Mg on the Mo site at the (112)[1$\bar{1}$0] symmetric tilt grain boundary in C11b MoSi$_{2}$, one solute atom per 0.82 nm² by PBEsol (remark: not checked against measurements) => lowest segregation energy, referenced to a substitutional site in bulk MoSi$_{2}$ (negative values favour segregation) -1.32 eV